1. 2H-WSe2 [P6_3/mmc, no. 194], uniaxial strain ε = -1% along [11-20]: PBEsol on HSE06 bands + spin-orbit coupling (remark: doubtful) mean mobility of electrons over crystal directions at 300 K 227.9 cm2/V·s, electron mobility parallel to the applied stress at 300 K 229.1 cm2/V·s, average electron mobility perpendicular to the stress at 300 K 227.4 cm2/V·s; vs experiment: unstrained WSe2 (P63/mmc): electron mobility 100 cm²/(V s)
2. HfSnO4 [Cmmm], +0.5% biaxial strain in the (001) plane: PBEsol on HSE06 bands + spin-orbit coupling mean mobility of electrons over crystal directions at 300 K 190.1 cm2/V·s, μn (∥ strain plane, avg., 300 K) 178.0 cm2/V·s, electron mobility μe normal to the strain plane at 300 K 214.3 cm2/V·s
3. Na2PH [I4mm, no. 107]: PBEsol on HSE06 bands + spin-orbit coupling mean mobility of electrons over crystal directions at 300 K 98.03 cm2/V·s, ab-plane electron mobility μe at T = 300 K 113.2 cm2/V·s, μe along c at 300 K 67.79 cm2/V·s
4. ordered Ga0.75Al0.25N [P3m1, no. 156], +1.2% isotropic strain within the (0001) plane: PBEsol on HSE06 bands + spin-orbit coupling mean mobility of electrons over crystal directions at 300 K 1331 cm2/V·s, μn (∥ strain plane, avg., 300 K) 1437 cm2/V·s, electron mobility μe normal to the strain plane at 300 K 1119 cm2/V·s, 300 K hole mobility μp, avg. over crystal directions 39.96 cm2/V·s, average μh in the strain plane at 300 K 42.66 cm2/V·s, hole mobility μh normal to the plane of strain at 300 K 34.56 cm2/V·s; vs experiment: Ga0.75Al0.25N (alloy, amorphous): electron mobility 63.1 cm²/(V s) (film, 4.6e+10 carriers per cm³, Hall mobility, undoped, pulsed laser deposited)
5. BeSiP2 [I-42d]: PBEsol on HSE06 bands + spin-orbit coupling mean mobility of electrons over crystal directions at 300 K 563.1 cm2/V·s, ab-plane electron mobility μe at T = 300 K 570.7 cm2/V·s, μe along c at 300 K 548.0 cm2/V·s, 300 K hole mobility μp, avg. over crystal directions 302.1 cm2/V·s, μh (⊥ c, 300 K) 303.3 cm2/V·s, 300 K hole mobility along the crystallographic c axis 299.6 cm2/V·s
6. ScInGaN3 [P3m1, no. 156]: PBEsol on HSE06 bands + spin-orbit coupling mean mobility of electrons over crystal directions at 300 K 292.4 cm2/V·s, ab-plane electron mobility μe at T = 300 K 280.4 cm2/V·s, μe along c at 300 K 316.2 cm2/V·s, electron mobility parallel to the applied stress at 300 K 316.2 cm2/V·s, average electron mobility perpendicular to the stress at 300 K 280.4 cm2/V·s, 300 K hole mobility μp, avg. over crystal directions 74.06 cm2/V·s
7. wurtzite ZnS [P6_3mc, no. 186], shear strain of +4.5% between the [0001] and [11-20] directions: PBEsol on HSE06 bands + spin-orbit coupling mean mobility of electrons over crystal directions at 300 K 432.8 cm2/V·s, 300 K hole mobility μp, avg. over crystal directions 52.20 cm2/V·s; vs experiment: unstrained ZnS (phase not stated): electron mobility 0.014 m²/(V s) (300 K, highest observed); unstrained ZnS (β, zincblende, F-43m): hole mobility 10 cm²/(V s)
8. LiScIrSb [F-43m, no. 216]: PBEsol on HSE06 bands + spin-orbit coupling mean mobility of electrons over crystal directions at 300 K 25.43 cm2/V·s, 300 K hole mobility μp, avg. over crystal directions 116.5 cm2/V·s
9. CdZnTe2 [P3m1]: PBEsol on HSE06 bands + spin-orbit coupling mean mobility of electrons over crystal directions at 300 K 1080 cm2/V·s, ab-plane electron mobility μe at T = 300 K 1068 cm2/V·s, μe along c at 300 K 1104 cm2/V·s, 300 K hole mobility μp, avg. over crystal directions 145.7 cm2/V·s, μh (⊥ c, 300 K) 184.8 cm2/V·s, 300 K hole mobility along the crystallographic c axis 67.61 cm2/V·s
10. ordered Sc0.5Al0.5N [R3m, no. 160]: PBEsol on HSE06 bands + spin-orbit coupling mean mobility of electrons over crystal directions at 300 K 35.71 cm2/V·s, ab-plane electron mobility μe at T = 300 K 27.06 cm2/V·s, μe along c at 300 K 53.03 cm2/V·s, μn (∥ strain plane, avg., 300 K) 40.04 cm2/V·s, electron mobility μe normal to the strain plane at 300 K 27.06 cm2/V·s
11. ordered GaP0.5As0.5 [P3m1, no. 156], +1% isotropic strain within the (0001) plane: PBEsol on HSE06 bands + spin-orbit coupling mean mobility of electrons over crystal directions at 300 K 1269 cm2/V·s, μn (∥ strain plane, avg., 300 K) 1724 cm2/V·s, electron mobility μe normal to the strain plane at 300 K 360.7 cm2/V·s, 300 K hole mobility μp, avg. over crystal directions 461.9 cm2/V·s, average μh in the strain plane at 300 K 593.1 cm2/V·s, hole mobility μh normal to the plane of strain at 300 K 199.6 cm2/V·s; vs experiment: GaP0.5As0.5 (alloy, F-43m): electron mobility 250 cm²/(V s) (single crystal, film, 1.5e+17 carriers per cm³, 300 K, epitaxial, n-type, Se, Te or Sn doped)
12. ordered In0.25Ga0.25Al0.5N [P-42m, no. 111], +2% isotropic strain within the (001) plane: PBEsol on HSE06 bands + spin-orbit coupling mean mobility of electrons over crystal directions at 300 K 1103 cm2/V·s, μn (∥ strain plane, avg., 300 K) 1159 cm2/V·s, electron mobility μe normal to the strain plane at 300 K 992.1 cm2/V·s, 300 K hole mobility μp, avg. over crystal directions 37.24 cm2/V·s, average μh in the strain plane at 300 K 36.84 cm2/V·s, hole mobility μh normal to the plane of strain at 300 K 38.03 cm2/V·s
13. InAl2N3 [P-3m1, no. 164], uniaxial strain ε = -0.8% along [11-20]: PBEsol on HSE06 bands + spin-orbit coupling mean mobility of electrons over crystal directions at 300 K 459.5 cm2/V·s, electron mobility parallel to the applied stress at 300 K 429.0 cm2/V·s, average electron mobility perpendicular to the stress at 300 K 474.7 cm2/V·s, 300 K hole mobility μp, avg. over crystal directions 44.49 cm2/V·s, μh along the stress axis at 300 K 36.80 cm2/V·s, average μh normal to the stress axis at 300 K 48.34 cm2/V·s
14. NaLi3Se2 [P-4m2]: PBEsol on HSE06 bands + spin-orbit coupling mean mobility of electrons over crystal directions at 300 K 94.65 cm2/V·s, ab-plane electron mobility μe at T = 300 K 94.21 cm2/V·s, μe along c at 300 K 95.52 cm2/V·s
15. KLi2Sb [R-3m, no. 166]: PBEsol on HSE06 bands + spin-orbit coupling mean mobility of electrons over crystal directions at 300 K 142.2 cm2/V·s, ab-plane electron mobility μe at T = 300 K 121.5 cm2/V·s, μe along c at 300 K 183.8 cm2/V·s, 300 K hole mobility μp, avg. over crystal directions 57.49 cm2/V·s, μh (⊥ c, 300 K) 81.61 cm2/V·s, 300 K hole mobility along the crystallographic c axis 9.251 cm2/V·s
16. B3As2Sb [I-4m2, no. 119]: PBEsol on HSE06 bands + spin-orbit coupling mean mobility of electrons over crystal directions at 300 K 1092 cm2/V·s, ab-plane electron mobility μe at T = 300 K 1495 cm2/V·s, μe along c at 300 K 287.7 cm2/V·s, μn (∥ strain plane, avg., 300 K) 1495 cm2/V·s, electron mobility μe normal to the strain plane at 300 K 287.7 cm2/V·s, 300 K hole mobility μp, avg. over crystal directions 4663 cm2/V·s
17. cinnabar (HgS): PBEsol on HSE06 bands + spin-orbit coupling mean mobility of electrons over crystal directions at 300 K 46.80 cm2/V·s, ab-plane electron mobility μe at T = 300 K 38.87 cm2/V·s, μe along c at 300 K 62.67 cm2/V·s, μn (∥ strain plane, avg., 300 K) 50.77 cm2/V·s, electron mobility μe normal to the strain plane at 300 K 38.87 cm2/V·s; vs experiment: electron mobility 45 cm²/(V s) (cinnabar (α, hexagonal)), electron mobility 10 cm²/(V s) (cinnabar, single crystal, in the basal plane, 300 K, natural crystal, maximum value), electron mobility 45 cm²/(V s) (α, along c)
18. ordered Mg0.5Zn0.5O [P3m1, no. 156], -1% isotropic strain within the (0001) plane: PBEsol on HSE06 bands + spin-orbit coupling mean mobility of electrons over crystal directions at 300 K 188.2 cm2/V·s, μn (∥ strain plane, avg., 300 K) 210.1 cm2/V·s, electron mobility μe normal to the strain plane at 300 K 144.6 cm2/V·s
19. B3 AlAs: PBEsol on HSE06 bands + spin-orbit coupling mean mobility of electrons over crystal directions at 300 K 476.9 cm2/V·s, 300 K hole mobility μp, avg. over crystal directions 195.2 cm2/V·s; vs experiment: electron mobility 280 cm²/(V s) (zincblende, 300 K), hole mobility 0.02 m²/(V s) (zincblende, 298 K)
20. rhombohedral Al4C3, +0.75% isotropic strain within the (11-20) plane: PBEsol on HSE06 bands + spin-orbit coupling mean mobility of electrons over crystal directions at 300 K 260.0 cm2/V·s, μn (∥ strain plane, avg., 300 K) 257.0 cm2/V·s, electron mobility μe normal to the strain plane at 300 K 266.1 cm2/V·s, 300 K hole mobility μp, avg. over crystal directions 45.91 cm2/V·s, average μh in the strain plane at 300 K 16.41 cm2/V·s, hole mobility μh normal to the plane of strain at 300 K 104.9 cm2/V·s
21. Ga2AlSb3 [I-4m2, no. 119]: PBEsol on HSE06 bands + spin-orbit coupling mean mobility of electrons over crystal directions at 300 K 13010 cm2/V·s, ab-plane electron mobility μe at T = 300 K 13450 cm2/V·s, μe along c at 300 K 12120 cm2/V·s, 300 K hole mobility μp, avg. over crystal directions 758.9 cm2/V·s, μh (⊥ c, 300 K) 766.2 cm2/V·s, 300 K hole mobility along the crystallographic c axis 744.4 cm2/V·s
22. ordered MgSe0.5Te0.5 [R-3m, no. 166], -1.6% isotropic strain within the (0001) plane: PBEsol on HSE06 bands + spin-orbit coupling mean mobility of electrons over crystal directions at 300 K 192.5 cm2/V·s, μn (∥ strain plane, avg., 300 K) 191.7 cm2/V·s, electron mobility μe normal to the strain plane at 300 K 194.1 cm2/V·s, 300 K hole mobility μp, avg. over crystal directions 69.56 cm2/V·s, average μh in the strain plane at 300 K 100.6 cm2/V·s, hole mobility μh normal to the plane of strain at 300 K 7.581 cm2/V·s
23. monoclinic InSe, shear strain of +3.38% between the [010] and [100] directions: PBEsol on HSE06 bands + spin-orbit coupling mean mobility of electrons over crystal directions at 300 K 183.2 cm2/V·s, 300 K hole mobility μp, avg. over crystal directions 142.7 cm2/V·s; vs experiment: unstrained InSe (phase not stated): electron mobility 900 cm²/(V s) (298 K), hole mobility 5 cm²/(V s)
24. ScInAlN3 [P3m1, no. 156], +2% isotropic strain within the (0001) plane: PBEsol on HSE06 bands + spin-orbit coupling mean mobility of electrons over crystal directions at 300 K 145.0 cm2/V·s, μn (∥ strain plane, avg., 300 K) 151.7 cm2/V·s, electron mobility μe normal to the strain plane at 300 K 131.7 cm2/V·s, 300 K hole mobility μp, avg. over crystal directions 78.80 cm2/V·s, average μh in the strain plane at 300 K 39.20 cm2/V·s, hole mobility μh normal to the plane of strain at 300 K 158.0 cm2/V·s